r²SCAN molecular dynamics gives the recoil ejection of AlBr from the surface of surface obtained by adding 4.4 Br atoms per nm² to bare Al(110) (AlBr with its shared ligands kicked outward normal to the surface, its Al bonded to 7 surface Al atoms and its Br atoms making 1 bonds to surface Al, Al 2.40 Å under the uppermost atom, 0.90 nm², 0 K, one run at 2.917 eV recoil) a kinetic energy of the AlBr along the normal (at 280.56 fs) of 0.21 eV.